{"formula": "amorphous ternary oxide containing gallium and zinc in a mole ratio of 1 to 2", "case": "O atom (bonded to 3 Zn; 3.13 Å from the defect) at interstitial H (charge -1; as H on metal; nearest metals Ga at 1.6 Å, Zn at 1.8 Å, Zn at 2.8 Å, Ga at 2.9 Å and Ga at 2.9 Å)", "xc": "r2SCAN", "remark": "not checked against measurements; a learned potential made the glass; usually not the lowest form at this charge; without the cell's charged background, about 0.2 eV higher per unit of positive charge; with the core hole its sign may differ", "O 1s XPS binding energy shift (initial-state approximation) referenced to the mean of all O sites in the defect-free film [eV]": -0.58, "initial-state O 1s core-level shift (CLS) from the same atom's binding energy in the pristine structure [eV]": 0.06}
{"formula": "reduced-density amorphous InGaZnO4 (ρ = 5.53 g cm⁻³)", "case": "O atom (bonded to 1 In, 1 Ga and 2 Zn; 3.26 Å from the defect) at an O vacancy holding one H (charge +1; as H on metal; the missing O was bonded to 1 In and 2 Zn; nearest metals Zn at 1.5 Å, Zn at 1.6 Å, In at 2.5 Å, Ga at 2.9 Å and Zn at 3.4 Å)", "xc": "HSE06 on r2SCAN geometries", "remark": "such values missed their lab check; a learned potential made the glass", "¹⁷O quadrupolar coupling constant C_Q [MHz]": -3.40}
{"formula": "neutral B atom interacting with a neutral In atom in vacuum", "case": "collision: head-on, energy: CM frame, electronic state: lowest found", "xc": "scalar-relativistic MP2", "remark": "not checked against measurements", "classical turning point at 1 eV [Å]": 1.700, "classical turning point at 3 eV [Å]": 1.570, "classical turning point at 10 eV [Å]": 1.343, "classical turning point at 30 eV [Å]": 1.092, "classical turning point at 100 eV [Å]": 0.820, "classical turning point at 300 eV [Å]": 0.608}
{"formula": "Ru(0001), with a quarter layer of O in hcp hollows (2×2)", "case": "surface Ru atom (bonded to O and 9 Ru, and to Mo of the adsorbate; 1.2 Å below the adsorbate-free surface's top heavy atom) beside intact adsorbed Mo(NMe2)4, coverage 0.99 per nm²", "xc": "PBEsol ΔSCF on r2SCAN+rVV10 geometries", "remark": "its lab check passed, but had no case like this; partly dissociated, with a bond stretched by over 18%", "Ru 3d5/2 core-level binding energy relative to E_F (calibrated against one experimental peak) [eV]": 280.13, "Ru 3d5/2 chemical shift referenced to the substrate's own Ru 3d5/2 line [eV]": 0.13}
{"formula": "reactant complex for MoOF4(g) + Si(OH)(NH2)3(g) → MoO(OSi(NH2)3)F3(g) + HF(g)", "case": "singlet; second reactant: a molecular model of a silanol on nitride; surface modeled: silicon nitride", "xc": "r2SCAN-D4//ωB97X-D3(BJ)", "remark": "not checked against measurements", "H_rel (298 K, separated reactants as zero) [kJ/mol]": -100.2}
{"formula": "Mo(111) with adsorbed CN", "xc": "optB88-vdW//rev-vdW-DF2", "remark": "the same calculation in rev-vdW-DF2 missed its lab check", "energy of formation from CH4(g), NH3(g) and H2(g) [eV]": 0.66}
{"formula": "isolated TiO2(001) slab of 6 cation layers cleaved from bulk anatase (I41/amd)", "case": "2×2 surface unit cell, area 57 Å², NH3 adsorbed on both sides, 3 on each", "xc": "r2SCAN+rVV10", "remark": "not checked against measurements", "surface formation energy (mean of both faces, relative to the crystal and free NH3 at 0 K) [J m⁻²]": 0.5}
{"formula": "θ-CuAl2(001), Al-terminated: cyclo[CCH2CH2CHCHCH2CH2CH]* → cyclo[CCH2CH2CHCHCHCH2CH]* + H*", "xc": "rev-vdW-DF2", "remark": "not checked against measurements", "ΔE_r (each adsorbed species calculated separately) [eV]": 0.29}
{"formula": "Ir", "sg": "Fm-3m", "case": "Sc solute substituting for Ir at the 60° dislocation with Burgers vector 1/2⟨110⟩, b = 1/2⟨110⟩, line direction ⟨110⟩, slip plane (111), defect spacing of 8.1 Å along the line", "xc": "PBEsol", "distance between Sc and its closest neighboring atom in the bulk [Å]": 2.69, "Lowdin charge of Sc, bulk [e]": 0.12}
{"formula": "amorphous Si3N4 with 4.3 NH2 and 4.3 NH per nm²", "case": "reaction tBuCOOH → O2CtBu* + H* (by O-H scission, opening one of the surface's Si-N bonds; tBuCOOH = pivalic acid), 1.16 nm² cell", "xc": "ωB97M-V//r2SCAN+rVV10", "remark": "r2SCAN+rVV10 missed its lab check on barriers; its edge-sharing tetrahedra may be unusually reactive; one patch of a glass that a learned potential made; the slab has a lower form", "activation barrier from the adsorbed state [eV]": 0.39, "apparent activation energy relative to the separated reactants [eV]": -0.63}
{"formula": "monoclinic P21/c Hf0.5Zr0.5O2 co-doped with Ga (12.5%) and Nb (12.5%) on the cation sublattice", "case": "fully relaxed, single Hf12Zr12Ga4Nb4O64 SQS", "xc": "PBEsol", "remark": "not checked against measurements", "total energy relative to the ferroelectric orthorhombic phase (Pca21) [meV per formula unit]": -54.0}
{"formula": "the aqueous equilibrium [Ge(C3H2O4)(OH)3(H2O)]⁻ ⇌ [Ge(C3H2O4)(OH)4]²⁻ + H⁺", "case": "ligand, in any protonation state: malonate", "xc": "r2SCAN-D4/SMD//B3LYP-D4 with no outer waters and a literature proton hydration energy", "remark": "the same calculation in ωB97M-V/SMD missed its lab check; the method's mean absolute error on like measurements is 4.0 log units", "pK_a at 25 °C": 5.7}
{"formula": "MoS2 monolayer", "case": "one impact of a neutral 25 eV Ar atom, incident along the normal, on a line that passes 0.98 Å from S at the top and 1.12 Å from Mo 1.6 Å below the top, slab at 0 K, depths below the host's highest atom, negative above it", "xc": "r2SCAN molecular dynamics", "remark": "one trajectory, not a mean", "projectile nearest-neighbour distance after 1.2 fs [Å]": 3.70, "projectile nearest-neighbour distance after 7.1 fs [Å]": 3.08, "projectile nearest-neighbour distance after 13.1 fs [Å]": 2.48, "projectile nearest-neighbour distance after 19.3 fs [Å]": 1.96, "projectile nearest-neighbour distance after 26.6 fs [Å]": 1.73, "projectile nearest-neighbour distance after 39.6 fs [Å]": 2.01}
{"formula": "one F atom replacing one O atom in amorphous In-Ga-Zn oxide (In:Ga:Zn atomic ratio 1:3:6)", "case": "O site, original bond lengths Ga–O 1.85 Å, Zn–O 1.96 and 2.05 Å, In–O 2.63 Å", "xc": "r2SCAN", "remark": "a learned potential made the glass; not checked against measurements; one site in one model", "trap depth E_c − E_t (+/-) [eV]": -0.60}
{"formula": "4H-SiC", "case": "Tc(Si), at a hexagonal (h) Si lattice site, total spin moment 1 μB in the 0 charge state and 0 μB in the -1 charge state", "xc": "DD-r2SCAN", "total mass-weighted distortion ΔQ (0/-1) [amu^½ Å]": 0.62, "maximum displacement of any atom between the q = 0 and q = -1 geometries [Å]": 0.06}
{"formula": "missing oxygen atom in amorphous In-Zn oxide with an In-to-Zn atomic ratio of 1:1", "case": "162-atom model no. 6", "xc": "HISS", "remark": "a learned potential made the glass; not checked against measurements", "depth of the thermodynamic transition level ε(+2/0) below the CBM, using the most stable site for each charge [eV]": 0.08}